Simulation summary

The (110) surface of Y2CoZn (P4/mmm) (4.8 Å film) was studied in HSE06 (remark: doubtful), where its work function φ equals 3.28 eV. A neutral missing Si atom (site 1 of 2) in C4 Si3 Ta1 (Amm2) (32 atoms per supercell) was studied in PBEsol, where its DOS within ~0.4 eV of E_F equals 0.107 states/eV per atom. The (101) surface of Co2 Sb2 Sr1 (I4/mmm) (d_slab = 12.0 Å) was studied in PBEsol, where its net spin moment equals 0.16 μB/atom. The (11-20) surface of Rh1 S2 Te1 (R-3m) (d_slab = 8.8 Å) was studied in SevenNet-l3i5 (machine-learned potential), where its surface energy σ equals 0.56 J/m^2. Al1 Ga2 In3 P6 (Cm) was studied in PET-MAD-S 1.6 (machine-learned potential), where its longitudinal sound velocity v_l (polycrystalline) equals 5.401 km s⁻¹, its shear sound speed (polycrystalline) equals 3.033 km s⁻¹ and its Θ_D (elastic) equals 353.9 K. The (101) surface of Mg4 Sb1 Sn1 (P4/mmm) (d_slab = 3.9 Å) was studied in BEEF-vdW (remark: doubtful: it includes the strain energy of another functional's geometry), where its surface energy σ equals 0.49 J/m^2. The (100) surface of distorted perovskite SrHfS3 (d_slab = 3.5 Å) was studied in r2SCAN, where its surface energy σ equals 1.00 J/m^2. A neutral As-on-In antisite (site 6 of 7) in As5 Ga1 In7 P3 (P1) (32-atom simulation cell, with respect to the elemental phases) was studied in HSE06 (remark: doubtful: it includes the strain energy of another functional's geometry), where its ΔE_f equals 2.25 eV. A neutral missing In atom (next to 3 As and 1 S) in As3 In5 S3 (Pm) (33 atoms per supercell) was studied in HSE06, where its calculated largest energy gap near the Fermi level equals 0.320 eV and its calculated highest occupied to lowest unoccupied eigenvalue gap equals 0.000 eV. The (110) surface of As1 Au1 Sr1 (I41md) (d_slab = 12.4 Å) was studied in HSE06 (remark: doubtful: this k-mesh is coarse for a metal), where its electron affinity χ equals 3.30 eV. Within HSE06, Al substituting for In (site 1 of 3) in Ag2In (P-6m2) (1 in 16) (remark: doubtful) is found to have a DOS within ~0.4 eV of E_F of 0.218 states/eV per atom. Within MACE-MPA-0 (machine-learned potential), the (10-10) surface of Ca2 Mg3 Zn1 (P63/mmc) (d_slab = 10.6 Å) is found to have a surface energy σ of 0.61 J/m^2. Within LDA, Pb substituting for Ga in Zr2InGa2 (P4/mbm) (1 in 12) is found to have a DOS within ~0.4 eV of E_F of 0.538 states/eV per atom. Substitutional Hf on the Pd site (site 1 of 3) in Pd1 Se1 (P42/m) (1 out of 16) was studied in AM05, where its DOS within ~0.4 eV of E_F equals 0.244 states/eV per atom. PtCoMn4 (P21/m) was studied in HSE06, where its net spin moment equals 3.19 μB/atom. The (110) surface of Nb1 Pd1 Ti2 (P4/mmm) (d_slab = 11.2 Å) was studied in r2SCAN, where its surface energy σ equals 2.12 J/m^2.